With DFT (PBEsol), we obtain for a Pb_Fe center (next to 4 Fe and 4 Si) in D03 Fe3Si (1 out of 24) a substitution energy of 5.10 eV. Calculations on Al substituting for Zn in Cu4Zn3 (R-3) (1 in 12) with HSE06 hybrid DFT yield a substitution energy of -0.39 eV.